Simulation summary

HSE06 ΔSCF run on SiO2 on the polar faces of 4H-SiC (model 4), O atom (bonded to 1 H at 1.01 Å and 2 Si at 1.76 to 1.77 Å; 3.2 Å from the defect's centre; 0.9 Å into the amorphous SiO2 from the interface at the Si face (0001) of 4H-SiC) at a regular C-C bond (charge +2; 1.2 Å into the 4H-SiC from the interface at the Si face (0001) of 4H-SiC) in a stack (remark: atoms' shifts narrowly missed their lab check; one small model of the interface; a bond of the stack has broken) finished: core-level O 1s binding-energy shift (relative to the mean line inside the amorphous SiO2 without the defect) = 2.61 eV
HSE06 ΔSCF on r²SCAN geometries run on InGaZnO4 quenched into the amorphous state at 3 K ps⁻¹, In atom (with a share of the trapped electrons; neighbours O at 2.20, 2.22 and 2.24 Å; nearest metal Zn at 2.96 Å; 3.88 Å from the defect) at interstitial H (charge -1; as a hydroxyl; nearest metals Zn at 2.3 Å, Ga at 2.3 Å, In at 2.5 Å, Ga at 2.8 Å and In at 2.8 Å) (remark: not checked against measurements; a learned potential made the glass; it may ionize in a larger cell; metals trap two of the electrons, and in HSE06 such forms are almost never as stable as charge +1; without the cell's charged background, about 0.2 eV higher per unit of positive charge) finished: core-level In 3d binding-energy shift (relative to its element's mean in the defect-free film) = -0.55 eV
LC-ωPBE-D3(BJ)/SMD//B3LYP-D4 run on Si–O bond cleavage in the silicon oxynitride cluster model Si(NH2)2(OH)-OSiH3 by HF together with H3O⁺ in aqueous solution, 1 M pre-complexed etchant, +3 explicit H2O, associative route (remark: this method missed its lab check; the change with temperature is unreliable; probably overstates the barrier, as another protonated group would leave first) finished: log10 of the Eyring rate per bond in s⁻¹ (80 °C, 1 mol/L of preassociated etchant) = 6.7
ωB97M-V//r²SCAN+rVV10 run on NH2/NH-terminated amorphous Si3N4 (4.3 NH2/nm², 4.3 NH/nm²), reaction N-H* + Ru(PhEt)(Et-chd) → N-Ru(Et-chd)(PhEt·H)* (Ru(PhEt)(Et-chd) = (1-ethyl-1,4-cyclohexadiene)(ethylbenzene)ruthenium) at a full inhibitor layer of acetic acid (bound by AcOH + NH2* → C2H3O2* + NH3; 4.3 per nm²), 1.16 nm² supercell (remark: not checked against measurements; its edge-sharing tetrahedra may be unusually reactive; one patch of a glass that a learned potential made; the slab has a lower form) finished: transition-state energy (relative to the separated reactants) = 2.50 eV, shift of the transition-state energy by the inhibitor (inhibited less uninhibited surface, each at its best site) = 1.21 eV, reaction energy (from the separated reactants to the adsorbed products) = 2.06 eV
r²SCAN+rVV10//rev-vdW-DF2 run on reaction Cu(Cp)* → Cu(cyclo[CCHCHCHCH])* + H* on Al-terminated θ-CuAl2(001) (remark: the same calculation in rev-vdW-DF2 missed its lab check) finished: activation barrier from the adsorbed reactant = 1.40 eV
DFT (r2SCAN) run on amorphous ternary oxide containing indium and zinc in a mole ratio of 1 to 2, O atom (bonded to 4 In; 3.11 Å from the defect) at interstitial H (charge -1; as a hydroxyl; nearest metals In at 2.6 Å, Zn at 2.7 Å, In at 2.8 Å, Zn at 2.8 Å and Zn at 2.9 Å) (remark: such values missed their lab check; a learned potential made the glass; metals trap two of the electrons, and in HSE06 such forms are almost never as stable as charge +1; includes a lasting rearrangement of the glass) finished: quadrupole coupling C_Q of ¹⁷O = -2.02 MHz, field-gradient asymmetry η = 0.03
RPBE//rev-vdW-DF2 run on the reaction 2 Ru(dmbd)(CO)3(g) + 3 SiH4(g) → Ru2Si3(s) + 4 CH3CCH(g) + 6 CO(g) + 8 H2(g), dmbd: 2,3-dimethylbutadiene (remark: this method missed its lab check, putting depositions too far uphill) finished: electronic reaction energy = 8.81 eV, reaction free energy with each gas at 1 bar (200 °C) = -1.05 eV, reaction free energy with each gas at 1 bar (300 °C) = -2.84 eV, reaction free energy with each gas at 1 bar (400 °C) = -4.64 eV
harmonic transition-state theory on rev-vdW-DF2 run on CH₂C(CH₂)NC(CH₃)NC(CH₂)CH₂* → CH₂C(CH)NC(CH₃)NC(CH₂)CH₂* + H* step on the Ni-terminated δ-Ni₂Si(100) slab (axes b < a < c) (remark: this method missed its lab check on barriers) finished: log10 of the forward rate constant in s⁻¹ (200 °C) = 5.5, log10 of the forward rate constant in s⁻¹ (300 °C) = 6.8, log10 of the forward rate constant in s⁻¹ (400 °C) = 7.7, log10 of the backward rate constant in s⁻¹ (300 °C, per site at unit coverages) = 10.6
B2GP-PLYP-D3(BJ)//ωB97X-D3(BJ) run on gas-phase dissociative ionization e⁻ + PtMe → Pt + CH3⁺ + 2 e⁻ (remark: not checked against measurements; a ground state's spin is unsure) finished: thermochemical threshold energy at 0 K = 12.76 eV
HSE06 (relaxed in HSE06) run on interstitial O in amorphous In-Ga-Zn-O with an In:Ga:Zn atomic ratio of 3:2:1, at a site where it rests at charge 0 as a peroxide ion, with O bonded to In at 2.11 Å, In at 2.34 Å, In at 2.56 Å, and O bonded to In at 2.17 Å, In at 2.26 Å, In at 2.31 Å (remark: a learned potential made the glass; not checked against measurements, and a related check on crystals missed; one site in one model; includes a lasting rearrangement of the glass) finished: effective correlation energy U = -0.70 eV
HSE06-D3(BJ)//r²SCAN+rVV10 run on wurtzite-phase ZnO(0001) ALD starting surface with 5.6 bridging hydroxyls (OH) per nm², reaction OH* + CF3COOH → O2CCF3* + H2O (surface group's replacement), 1.08 nm² surface cell (remark: not checked against measurements; no saddle was found; the polar slab has an unscreened field; the product isn't quite the equation's) finished: overall barrier (largest rise from any state to a later one, desorption included) = 0.97 eV
PBE0-D3(BJ)//ωB97X-D3(BJ) run on gas-phase ion-pair formation e⁻ + SnH2(NH2) → SnH2⁺ (as loosely held pieces) + NH2⁻ + e⁻ (remark: not checked against measurements) finished: thermochemical threshold energy at 0 K = 9.32 eV